Computed values

As1 Ga1 In4 P4 (space group R3m) by PET-MAD-S 1.6 (machine-learned potential) => frequency of the lowest Γ-point optical mode (negative values denote imaginary frequencies) 36.51 cm⁻¹
Al6 Ir1 Ni4 Pt1 (space group I4mm) by PBEsol => frequency of the lowest Γ-point optical mode (negative values denote imaginary frequencies) 96.10 cm⁻¹
B2 Ba2 Cd1 O6 (space group R-3m) by MACE-MPA-0 (machine-learned potential) => frequency of the lowest Γ-point optical mode (negative values denote imaginary frequencies) 32.30 cm⁻¹
Pb3HgTe4 (space group R-3m) by GFN1-xTB (tight binding) => frequency of the lowest Γ-point optical mode (negative values denote imaginary frequencies) 57.07 cm⁻¹
B4N2PBi (space group Cm) by PET-OMat-S (machine-learned potential) => frequency of the lowest Γ-point optical mode (negative values denote imaginary frequencies) 80.87 cm⁻¹
Co1 Cu1 Ir1 Ta1 (space group F-43m) by MACE-MPA-0 (machine-learned potential) => frequency of the lowest Γ-point optical mode (negative values denote imaginary frequencies) 143.8 cm⁻¹
Al1 Na1 Si1 (space group P4/nmm), -1% biaxial strain parallel to (001) by PET-OMat-S (machine-learned potential) => frequency of the lowest Γ-point optical mode (negative values denote imaginary frequencies) 118.9 cm⁻¹
As1 La1 O3 (space group R3m) by MACE-MPA-0 (machine-learned potential) => frequency of the lowest Γ-point optical mode (negative values denote imaginary frequencies) 109.2 cm⁻¹
Cd1 Hg2 Te4 Zn1 (space group R3m) by MACE-MPA-0 (machine-learned potential) => frequency of the lowest Γ-point optical mode (negative values denote imaginary frequencies) 20.25 cm⁻¹
Ge6 Si5 Zr1 (space group C222) by PET-OMat-S (machine-learned potential) => frequency of the lowest Γ-point optical mode (negative values denote imaginary frequencies) 58.33 cm⁻¹
Ga1 In2 Mg1 Sn2 (space group Ibam) by PBEsol => frequency of the lowest Γ-point optical mode (negative values denote imaginary frequencies) 24.18 cm⁻¹
Al1 Cu2 In1 O4 (space group P2/m) by PBEsol => frequency of the lowest Γ-point optical mode (negative values denote imaginary frequencies) 53.83 cm⁻¹
Co1 Cu1 Pt2 (space group P4/mmm) by PBEsol => frequency of the lowest Γ-point optical mode (negative values denote imaginary frequencies) 87.53 cm⁻¹
Ag1 Rh1 Se2 (space group R-3m) by MACE-MPA-0 (machine-learned potential) => frequency of the lowest Γ-point optical mode (negative values denote imaginary frequencies) 37.55 cm⁻¹
La2NiCd4Ge2 (space group I4/mmm) by MACE-MPA-0 (machine-learned potential) => frequency of the lowest Γ-point optical mode (negative values denote imaginary frequencies) 40.45 cm⁻¹
La1 Na1 O6 Ta2 (space group Fm-3m) by PBEsol => frequency of the lowest Γ-point optical mode (negative values denote imaginary frequencies) -122.4 cm⁻¹